[DFT-r2SCAN] crystalline IrRe/amorphous HfO2 gate stack (remark: a learned potential made the glass; this method failed its lab check): effective work function = 4.486 eV
[DFT-r2SCAN] crystalline Ta3Pb on amorphous ZrO2 (remark: a learned potential made the glass; this method failed its lab check): effective work function = 3.782 eV